Calculated properties

- monoclinic Cl$_{2}$IIn (space group No. 12): r²SCAN + spin-orbit coupling valence spin splitting 0.00 meV, valence spin splitting coefficient α 0.00 eV Å, conduction spin splitting 0.00 meV, conduction spin splitting coefficient α 0.00 eV Å